PBE0-D3(BJ)/SMD//B3LYP-D4 gives the hydrolysis of the Si-H bond of Si(GeH3)F2-H (SiGe cluster model) in water (associative reaction in pure water with 3 more waters included explicitly) (remark: this method missed its lab check) a Gibbs energy of activation at 25 °C taken as the largest increase from the reactants or any preceding minimum of 56.5 kJ/mol and a log10 k (Eyring, per bond, k in s⁻¹, 25 °C, pure water) of 2.9.
ωB97M-V/C-PCM//B3LYP-D4 predicts that Si-N bond scission by aqueous NH3 in Si(NH2)2(OH)-NHSiH3 (a model cluster for Si3N4) (plus 3 explicit H2O, etchant conc. 1 M, proceeding associatively on a path other than the lowest found) (remark: this method missed its lab check; ωB97M-V's Si-N barriers are far below those from measured etch rates) has a Gibbs energy of activation at 25 °C taken as the largest increase from the reactants or any preceding minimum of 104.7 kJ/mol.
ωB97M-V/C-PCM//B3LYP-D4 gives acid hydrolysis of the Si–N bond in the silicon nitride cluster model Si(OH)2F-NHSiH3 by H3O⁺ in aqueous solution (with 3 extra explicit water molecules and 1 M etchant, via an associative route) (remark: this method missed its lab check; ωB97M-V's Si-N barriers are far below those from measured etch rates) a Gibbs energy of activation at 25 °C taken as the largest increase from the reactants or any preceding minimum of 37.4 kJ/mol and a lg(k/s⁻¹) per bond from Eyring theory at 25 °C and c(etchant) = 1 mol/L of 6.2.
PBE0-D3(BJ)/SMD//B3LYP-D4 predicts that the aqueous cleavage of the Si-O bond of Si((CH2)3NH2)(OH)2-OSiH3 (a cluster model of a low-k film or a silane's monolayer) by F⁻ (with 3 extra explicit water molecules and 1 M etchant, via an associative route) (remark: this method missed its lab check) has a Gibbs energy of activation at 25 °C taken as the largest increase from the reactants or any preceding minimum of 79.7 kJ/mol and a lg(k/s⁻¹) per bond from Eyring theory at 25 °C and c(etchant) = 1 mol/L of -1.2.